Task: estimate the DFT (PBEsol) result for Pt5W (space group #123) (at 20 GPa).
Answer: electronic density of states near the Fermi level (within about 0.2 eV) 1.091 states/eV per atom

Task: estimate the HSE06 hybrid DFT result for Ag4SeF2 (space group P2/m).
Answer: electronic density of states near the Fermi level (within about 0.2 eV) 0.091 states/eV per atom

Task: estimate the TPSS result for Ta4Pd3Pt (space group Fmm2).
Answer: electronic density of states near the Fermi level (within about 0.2 eV) 0.938 states/eV per atom

Q: What does DFT (PBEsol) give for CoIr2Ta (space group #40)?
A: The electronic density of states near the Fermi level (within about 0.2 eV) is 0.567 states/eV per atom, the Voigt–Reuss–Hill shear modulus is 173.6 GPa, the polycrystalline Young's modulus (Hill) is 442.1 GPa, the Hill-averaged Poisson ratio is 0.273, the longitudinal wave velocity of the polycrystalline aggregate is 5.439 km s⁻¹ and the isotropic aggregate VS is 3.038 km s⁻¹.

Task: estimate the rSCAN result for HfTe (space group #129).
Answer: electronic density of states near the Fermi level (within about 0.2 eV) 0.564 states/eV per atom and average vF 3.320 10⁵ m/s

Task: estimate the DFT (PBEsol) result for ZnIrLaCa (space group #38) (-2.25% axial strain in the [001] direction).
Answer: electronic density of states near the Fermi level (within about 0.2 eV) 0.673 states/eV per atom, average vF 3.605 10⁵ m/s, E_strain 2.271 meV/atom and applied uniaxial stress (σ > 0 for tension) -1.513 GPa

Task: estimate the revTPSS result for FeSc2Mg (space group #123) ((001) biaxial strain, ε∥ = +2%, ε⊥ = 0).
Answer: electronic density of states near the Fermi level (within about 0.2 eV) 0.423 states/eV per atom, E_strain 7.428 meV/atom and mean in-plane stress (negative in compression) 3.747 GPa

Task: estimate the DFT-LDA result for Zr3Hf2N4 (space group #164) (-1.5% biaxial strain parallel to (0001)) (remark: doubtful: the average over energy may be far from the value at the Fermi level itself, and can even change the other way).
Answer: electronic density of states near the Fermi level (within about 0.2 eV) 0.431 states/eV per atom

Task: estimate the GAM result for Mo2Zr2WC5 (space group #160) (at the lattice parameters of WTi2Mo2C5).
Answer: electronic density of states near the Fermi level (within about 0.2 eV) 0.490 states/eV per atom

Q: What does DFT (PBEsol) give for BiFeO (space group #166) (remark: doubtful: it relaxed to a cell whose proportions differ from the given one's by over 8%)?
A: The electronic density of states near the Fermi level (within about 0.2 eV) is 0.670 states/eV per atom, the near-EF spin polarization is -39.42 % and the max. atomic spin moment ms is 3.378 μ_B.

Task: estimate the LDA (VWN) result for NiSe2 (space group #194).
Answer: electronic density of states near the Fermi level (within about 0.2 eV) 0.574 states/eV per atom

Q: What does DFT (PBEsol) give for alpha-Ta2C (space group P-3m1) (-4.5% biaxial strain in the (10-10) plane, other dimensions held)?
A: The electronic density of states near the Fermi level (within about 0.2 eV) is 0.265 states/eV per atom, the E_strain is 130.1 meV/atom and the mean in-plane stress (negative in compression) is -37.54 GPa.

Task: estimate the BLYP result for Ta2TiSe4 (space group #12).
Answer: electronic density of states near the Fermi level (within about 0.2 eV) 0.536 states/eV per atom, near-EF spin polarization 39.49 % and max. atomic spin moment ms 1.075 μ_B

Q: What does r2SCAN meta-GGA give for Fe4PdCo2 (space group #107) (-0.8% biaxial strain parallel to (110))?
A: The electronic density of states near the Fermi level (within about 0.2 eV) is 0.502 states/eV per atom, the near-EF spin polarization is -52.48 %, the max. atomic spin moment ms is 3.111 μ_B, the E_strain is 1.518 meV/atom and the mean in-plane stress (negative in compression) is -2.647 GPa.

Q: What does BEEF-vdW give for CaTeSe2 (space group #99) (remark: doubtful: the k-mesh, or the interpolation on it, may be too coarse)?
A: The electronic density of states near the Fermi level (within about 0.2 eV) is 0.029 states/eV per atom.

Q: What does vdW-DF-C09 give for AlIr2Ca2 (space group #71) (+0.75% axial strain in the [001] direction)?
A: The electronic density of states near the Fermi level (within about 0.2 eV) is 0.444 states/eV per atom.

Task: estimate the r2SCAN meta-GGA result for RuTa3 (space group #123) (+1.5% biaxial strain parallel to (001)).
Answer: electronic density of states near the Fermi level (within about 0.2 eV) 0.391 states/eV per atom, average vF 6.012 10⁵ m/s, E_strain 9.186 meV/atom and mean in-plane stress (negative in compression) 5.936 GPa

Q: What does WC give for Ti2CSn (space group Ama2)?
A: The electronic density of states near the Fermi level (within about 0.2 eV) is 0.856 states/eV per atom.

Task: estimate the SCAN result for WMo8 (space group I4/mmm).
Answer: electronic density of states near the Fermi level (within about 0.2 eV) 0.533 states/eV per atom

Task: estimate the v2-sregTM result for Ta2IrGe2 (space group #12).
Answer: electronic density of states near the Fermi level (within about 0.2 eV) 0.414 states/eV per atom

Task: estimate the vdW-DF2 result for AlHf5C2 (space group #187).
Answer: electronic density of states near the Fermi level (within about 0.2 eV) 0.415 states/eV per atom

Q: What does DFT (PBEsol) give for GeSi4C (space group Imm2) (+0.8% uniaxial strain along [010])?
A: The electronic density of states near the Fermi level (within about 0.2 eV) is 0.044 states/eV per atom, the E_strain is 0.626 meV/atom and the applied uniaxial stress (σ > 0 for tension) is 1.575 GPa.

Q: What does SOGGA give for full-Heusler ZrCo2Ga (space group Fm-3m)?
A: The electronic density of states near the Fermi level (within about 0.2 eV) is 0.477 states/eV per atom, the average vF is 3.178 10⁵ m/s, the near-EF spin polarization is 62.84 % and the max. atomic spin moment ms is 0.561 μ_B.

Q: What does rev-vdW-DF2 give for Ti2TaSiGe5 (space group C2)?
A: The electronic density of states near the Fermi level (within about 0.2 eV) is 0.328 states/eV per atom.

Task: estimate the DFT-LDA result for Co3Pd5 (space group P4/mmm) (+3% biaxial strain in the (001) plane, other dimensions held).
Answer: electronic density of states near the Fermi level (within about 0.2 eV) 1.161 states/eV per atom, near-EF spin polarization -73.35 %, max. atomic spin moment ms 1.995 μ_B, magnetocrystalline anisotropy energy (MAE, easy axis positive) -0.089 meV/atom, K_MCA (> 0 for an easy axis) -1.047 MJ/m³ and M_orb for the most magnetic atomic species 0.105 μ_B

Task: estimate the SCAN result for Pd4InGa5 (space group Cm) (+6.75% shear strain between [010] and [100]).
Answer: electronic density of states near the Fermi level (within about 0.2 eV) 0.249 states/eV per atom

Task: estimate the MS-PBEl result for W2Ca2N5 (space group #12) (at the lattice parameters of Sr2W2N5).
Answer: electronic density of states near the Fermi level (within about 0.2 eV) 0.182 states/eV per atom

Q: What does DFT-LDA give for SiBiTe3 (space group #11) (remark: doubtful)?
A: The electronic density of states near the Fermi level (within about 0.2 eV) is 0.346 states/eV per atom.

Task: estimate the r2SCAN+rVV10 result for Ge2Ga2Te5 (space group P-3m1) (-1% biaxial strain in the (0001) plane).
Answer: electronic density of states near the Fermi level (within about 0.2 eV) 0.352 states/eV per atom and mean in-plane stress (negative in compression) -0.920 GPa

Task: estimate the r2SCAN meta-GGA result for TaNb3AsP3 (space group Cm).
Answer: electronic density of states near the Fermi level (within about 0.2 eV) 0.122 states/eV per atom

Task: estimate the DFT-LDA result for Co2NiSn (space group P4/mmm).
Answer: electronic density of states near the Fermi level (within about 0.2 eV) 1.373 states/eV per atom, average vF 1.516 10⁵ m/s, near-EF spin polarization -63.02 % and max. atomic spin moment ms 0.882 μ_B

Q: What does MS-B86bl give for Al3Ag (space group #59)?
A: The electronic density of states near the Fermi level (within about 0.2 eV) is 0.291 states/eV per atom.